Crystal & Symmetry & System & Method & Remark & Result \\
\hline
SiO$_{2}$(101) (α-cristobalite, single SiOH: 4.9 nm⁻²) & - & Al atom (bonded to 2 C and 2 Cl) of intact adsorbed [AlMe2Cl]2, at a coverage of 0.61/nm² & PBEsol ΔSCF on r2SCAN+rVV10 geometries & its lab check passed, but had no case like this; partly dissociated, with a bond stretched by over 18%; its calibration, in a metal, may not carry over & BE(Al 2p3/2) relative to E$_{vac}$ of the surface prior to adsorption (single-line experimental calibration) 79.11 eV \\
amorphous In-Ga-Zn-O (In:Ga:Zn = 2:3:1) & - & O atom (bonded to 4 In; 2.95 Å from the defect) at interstitial H (charge -1; as H on metal; nearest metals In at 1.9 Å, In at 1.9 Å, In at 2.8 Å, Ga at 3.0 Å and Ga at 3.1 Å) & LAK on r2SCAN geometries & such values missed their lab check; a learned potential made the glass; usually not the lowest form at this charge; includes a lasting rearrangement of the glass & ¹⁷O quadrupolar coupling constant C_Q 3.99 MHz \\
perovskite SrHfO$_{3}$ supercell of 8 formula units with 2 Hf replaced by Er and 1 O removed & - & lowest-energy configuration found, zero stress, space group Pm, pseudocubic axes a ≤ b ≤ c, single-domain response at 0 K and constant strain & LDA & the same calculation in r2SCAN+rVV10 missed its lab check & minimum eigenvalue of the total (electronic + ionic) dielectric tensor 23.0; middle eigenvalue of ε$_{static}$ 25.3; ε$_{static}$ (largest eigenvalue) 30.9 \\
the reaction NiCp(NO)* → Ni(Cp)* + NO* on Ni-terminated δ-Ni2Si(100) (axes b < a < c) precovered with 2.9 N(CH3)2 per nm² & - & 1.05 nm² cell & optB88-vdW//rev-vdW-DF2 & the same calculation in rev-vdW-DF2 missed its lab check on clean surfaces' barriers; the barrier may be too high, as the path starts above the reactants' lowest state; the layer rearranges into a higher form than its reference, and a lower one may exist & apparent activation energy relative to the gas-phase reactant -1.44 eV; change in transition-state energy from the clean surface, with both energies relative to the gas 0.83 eV \\
monoclinic HfO$_{2}$ & No. 14 & Ni interstitial defect ($\mathrm{Ni_{i}}$), spin magnetic moments of 1 and 0 μB in charge states -1 and -2, respectively & DD-r2SCAN & one charge is never the lowest (negative U); a lower electronic state was found; such values missed their lab check & energy released on relaxing charge state -1 from the equilibrium geometry of charge state -2 to its own 1.88 eV; energy released on relaxing charge state -2 from the equilibrium geometry of charge state -1 to its own 1.46 eV \\
Si(111)-2×2 with adatoms plus rest atoms, clean & - & Cl atom (in CH3AlCl; bonded to Al, and to Si of the surface) of reacted AlMe2Cl (split into CH3AlCl (on Si) and CH3 (on Si)), at a coverage of 0.65/nm² & r2SCAN ΔSCF on r2SCAN+rVV10 geometries & not checked against measurements; the real surface's full reconstruction is left out; other products may be lower & Cl 2p3/2 core-level shift vs. gas-phase dimethylaluminum chloride (Cl bonded to Al) -0.64 eV; initial-state part of the Cl 2p3/2 shift (relative to Cl bonded to Al in gaseous AlMe2Cl) 1.92 eV; final-state (screening) part of the Cl 2p3/2 shift (relative to Cl bonded to Al in gaseous AlMe2Cl) -2.56 eV \\
β-Ga$_{2}$O$_{3}$ & No. 12 & Ti–vacancy complex ($\mathrm{Ti_{Ga}}$–$\mathrm{V_{Ga}}$), charge -2, on the Ga site with 4 O at 1.84 to 1.87 Å, atom: O with 2 Ga at 1.83 to 1.93 Å and 1 Ti at 1.99 Å, 1.8 Å from the defect & HSE06 ΔSCF on r2SCAN geometries & such values missed their lab check & O 1s binding energy shift with respect to the corresponding site in the pristine bulk -1.23 eV; ΔE$_{B}$(O 1s) relative to the perfect-crystal O site average -1.10 eV \\
amorphous In-Ga-Zn oxide (In:Ga:Zn = 3:1:1) & - & O atom (bonded to 2 In and 2 Zn; 2.98 Å from the defect) at interstitial H (charge -1; as H on metal; nearest metals Zn at 1.6 Å, In at 2.3 Å, In at 2.6 Å, Zn at 3.7 Å and Ga at 3.7 Å) & r²SCAN & not checked against measurements; a learned potential made the glass; usually not the lowest form at this charge; includes a lasting rearrangement of the glass; without the cell's charged background, about 0.2 eV higher per unit of positive charge; with the core hole its sign may differ & initial-state chemical shift of the O 1s binding energy from its mean in the defect-free film -0.03 eV; O 1s binding energy shift in the initial-state approximation, relative to the same atom without the defect 0.05 eV \\
rhombohedral BaTiO3 & R3m & W on Ti's site & r²SCAN & the spin is unsure & N$_{unpaired}$ (q = +2) 0.0; N$_{unpaired}$ (q = +1) 1 \\
RuCl4 on CH3CH(CH2)CH3-covered, Al-terminated RuAl(100) (CH3CH(CH2)CH3 coverage 2.8 nm⁻²) & - & 1.07 nm² cell & rev-vdW-DF2 & the layer rearranges into a higher form than its reference, and a lower one may exist & shortest Ru-Al distance (adsorbate Ru, surface Al) 2.34 Å; shortest Cl-Al distance (adsorbate Cl, surface Al) 2.27 Å; maximum Ru-Cl bond length within the adsorbate 2.41 Å \\
surface reaction Al(C$_{2}$H$_{5}$)$_{2}$(CH$_{3}$O)* → Al(C$_{2}$H$_{5}$)(CH$_{3}$O)* + C$_{2}$H$_{5}$* over Al-terminated D0_23-ZrAl$_{3}$(110) & - & - & r2SCAN+rVV10//rev-vdW-DF2 & this method puts whole depositions too far uphill & reaction energy E$_{rxn}$, non-interacting separate adsorbates -0.09 eV \\
amorphous In-Ga-Zn oxide (In:Ga:Zn = 2:1:2) & - & O atom (bonded to 2 In and 1 Ga; 3.99 Å from the defect) at an O vacancy holding one H (charge +1; as H on metal; the missing O was bonded to 2 In and 1 Zn; nearest metals In at 2.0 Å, Zn at 2.1 Å, In at 2.1 Å, Zn at 2.9 Å and Ga at 3.6 Å) & r²SCAN & not checked against measurements; a learned potential made the glass; without the cell's charged background, about 0.2 eV higher per unit of positive charge; with the core hole its sign may differ & initial-state chemical shift of the O 1s binding energy from its mean in the defect-free film -0.03 eV; O 1s binding energy shift in the initial-state approximation, relative to the same atom without the defect 0.00 eV \\
HfZrO4 & Pc & Ga on Hf's site next to a vacancy of O, on the O site with 2 Hf + 1 Zr neighbours at a mean 2.11 Å, net spin 1 μB at charge +2 and 0 μB at charge +1 & HSE & the host also self-traps holes; such energies were too low in their lab check & vertical excitation energy from the VBM to the defect level, initial charge state +2 1.94 eV \\
Ga-Zn-O in the amorphous phase (Ga:Zn at. ratio 1:1) & - & O atom (bonded to 2 Ga and 1 Zn; 1.96 Å from the defect) at an O vacancy (charge +2; the missing O was bonded to 2 Ga and 1 Zn; nearest metals Ga at 2.0 Å, Ga at 2.1 Å, Zn at 2.5 Å, Ga at 3.3 Å and Ga at 3.4 Å) & r²SCAN & not checked against measurements; a learned potential made the glass; without the cell's charged background, about 0.2 eV higher per unit of positive charge; with the core hole its sign may differ & initial-state chemical shift of the O 1s binding energy from its mean in the defect-free film 0.48 eV; O 1s binding energy shift in the initial-state approximation, relative to the same atom without the defect 1.01 eV \\
bilayer of GaSe-type Ga2SSe (Se-Ga-Ga-S from the bottom) on ZrS2 in AbC CaaC stacking & - & stacking notation starts at the bottom, capitals mark anions, common in-plane lattice imposed on the layers & HSE06-D3(BJ) on r2SCAN+rVV10 geometries & not checked against measurements & Δφ (electrostatic potential in vacuum, above minus below) -126.1 mV \\
aqueous [Sb(H3SiO4)2(OH)(H2O)] & - & seesaw, singlet, ligand bound by 2 O, protonated at O ×6; ligand, in any protonation state: silicate & B3LYP-D4/C-PCM with no outer waters & - & O-H bond distance (most positive H) 0.969 Å; vibrational ZPE 350.8 kJ/mol; number of atoms coordinated to Sb 4 \\
pair of neutral Os and Ir atoms in vacuum & - & lowest-energy spin-unrestricted solution found & scalar-relativistic MP2 & unlike r2SCAN's & net number of unpaired spins at a separation of 1.2 Å 1; net number of unpaired spins at a separation of 1.8 Å 1 \\
amorphous In-Ga-Zn-O (In:Ga:Zn = 1:4:1) & - & In atom (with a share of the trapped electrons; neighbours O at 2.17, 2.19, 2.29 and 2.32 Å; nearest metal Zn at 2.57 Å; 4.3 Å from the defect) at interstitial H (charge -1; as a hydroxyl; nearest metals Zn at 2.3 Å, Ga at 2.3 Å, In at 2.5 Å, Ga at 2.8 Å and Ga at 3.0 Å) & r²SCAN & such values missed their lab check, which had only other elements; a learned potential made the glass; metals trap two of the electrons, and in HSE06 such forms are almost never as stable as charge +1 & ¹¹⁵In nuclear quadrupole coupling constant (C_Q) 395 MHz; asymmetry parameter of the nuclear quadrupole interaction 0.30 \\
gaseous Zr(OMe)4(NHMe2) & - & name: (dimethylamine)tetramethoxozirconium & ωB97M-V without VV10//ωB97X-D3(BJ) & not checked against measurements & isotropic static electronic polarizability 21.9 Å3 \\
CuCl(110) & - & ligand transfer Cl* + Zn(CH3)2 → CH3* + ZnCl(CH3), which hands CH3 to a top Cu atom (originally bonded to 3 Cl), lateral cell area of 1.60 nm² & transition-state theory on ωB97M-V//r2SCAN+rVV10 & r2SCAN+rVV10 missed its lab check on barriers; a lower path may exist; the products lie above the transition state; the whole slab distorted, so it may not be the real surface & log10 r (r in s⁻¹ per free site) from the gas phase at 1 Torr, 150 °C -4.2; log10 r (r in s⁻¹ per free site) from the gas phase at 1 Torr, 250 °C -3.1; log10 r (r in s⁻¹ per free site) from the gas phase at 1 Torr, 350 °C -2.4; log10 of the first-order rate constant in s⁻¹ for reaction of the adsorbed reactant at 150 °C 5.3; log10 of the first-order rate constant in s⁻¹ for reaction of the adsorbed reactant at 250 °C 6.9; log10 of the first-order rate constant in s⁻¹ for reaction of the adsorbed reactant at 350 °C 8.0 \\
Sn-doped BP (F-43m, 6.7×10²⁰ cm⁻³, 1.56% of B sites substituted) & - & neutral dopants in a periodic supercell, undoped r2SCAN lattice parameters, without SOC & r²SCAN & the same calculation in HSE06 missed its lab check & Fermi energy referenced to the VBM 1.511 eV; m*$_{e}$,opt 0.379 m_0; Drude plasma frequency 1.56 eV \\
interstitial O in amorphous In-Zn oxide (In:Zn = 1:1) & - & mean over sites & DD-PBE0 & a learned potential made the glass; not checked against measurements; it may sooner change its charge at most sites; a lower hop is often missed; the sites that gave a value needn't be typical & lowest single-hop barrier (charge -2, the spare oxide ion moves on) 0.75 eV \\
OH- and H-capped Si$_{0.5}$Ge$_{0.5}$(100) (OH on the Si, H on the Ge of each dimer, on alternate sides of the row) & - & reaction O-H* + ZnEt2 → O-ZnEt* + C2H6 (first ligand exchange), 1.22 nm² slab cell & r2SCAN+rVV10 & one random arrangement of the alloy & bond distance of the new Zn-O bond in the product state 1.78 Å \\
hydroxylated α-Al2O3(0001), with 15.3 bridging OH per nm² & - & band of the Ru-C stretch of C bonded to O and Ru (one mode per cell) at the reacting site after the step Ru(dmbd)(CO)3 → Ru(dmbd)(CO)2* + CO (dmbd = 2,3-dimethylbutadiene), 1.4 nm² cell & rev-vdW-DF2 & such values missed their lab check in r2SCAN+rVV10; the product may have lower forms; less sure, as it couples to atoms that were held & harmonic frequency 487 cm^-1 \\